Task: estimate the r2SCAN ΔSCF on HSE06 geometries result for a Si atom (bonded to 4 N at 1.69 to 1.94 Å; 2.7 Å from the defect's centre; 6.4 Å into the amorphous Si3N4 from the other interface) at an N vacancy (charge +1; 6.2 Å into the amorphous Si3N4 from the interface) in a stack of SiO2 on Si3N4 (remark: atoms' shifts narrowly missed their lab check; one small model of the interface; the frozen core made Si's shifts 12% too large in test molecules).
Answer: Si 2p core-level shift relative to the same atom in the defect-free structure 0.83 eV

Task: estimate the HSE06 ΔSCF result for a Si atom (bonded to 4 C at 1.78 to 1.93 Å; 2.3 Å from the defect's centre; 4.4 Å into the 4H-SiC from the interface at the Si face (0001) of 4H-SiC) at a Si vacancy (charge -2; 5.8 Å into the 4H-SiC from the interface at the Si face (0001) of 4H-SiC) in a stack of SiO₂ on the (0001) and (000-1) surfaces of 4H-SiC (remark: atoms' shifts narrowly missed their lab check; one small model of the interface; the frozen core made Si's shifts 12% too large in test molecules).
Answer: Si 2p XPS chemical shift from the mean binding energy in the defect-free 4H-SiC interior -0.80 eV

Task: estimate the PBEsol ΔSCF on HSE06 geometries result for a Si atom (bonded to 3 O at 1.63 to 1.65 Å and 1 Si at 2.36 Å; 1.5 Å from the defect's centre; 4.3 Å into the amorphous SiO2 from the interface at the N face (000-1) of GaN) at an O vacancy (charge 0; 4.1 Å into the amorphous SiO2 from the interface at the N face (000-1) of GaN) in a stack of slab of GaN with SiO₂-covered polar faces (remark: atoms' shifts narrowly missed their lab check; one small model of the interface; the frozen core made Si's shifts 12% too large in test molecules).
Answer: Si 2p core-level shift relative to the same atom in the defect-free structure -0.66 eV, Si 2p core-level shift in the initial-state approximation, with respect to the same atom in the absence of the defect -0.29 eV and screening part of the defect-induced Si 2p core-level shift (same atom, with vs. without the defect) -0.37 eV

Q: What does PBEsol ΔSCF on HSE06 geometries give for a Si atom (bonded to 1 H at 1.46 Å and 3 O at 1.60 to 1.66 Å; bonded to the added H; 1.4 Å into the amorphous SiO2 from the interface) at interstitial H (charge -1; 1.5 Å into the amorphous SiO2 from the interface) in a stack of m-phase HfO₂(001) on an amorphous SiO₂ layer (remark: atoms' shifts narrowly missed their lab check; one small model of the interface; atoms move off their sites; the frozen core made Si's shifts 12% too large in test molecules)?
A: The Si 2p core-level shift relative to the same atom in the defect-free structure is -0.90 eV, the Si 2p core-level shift in the initial-state approximation, with respect to the same atom in the absence of the defect is -0.95 eV and the screening part of the defect-induced Si 2p core-level shift (same atom, with vs. without the defect) is 0.05 eV.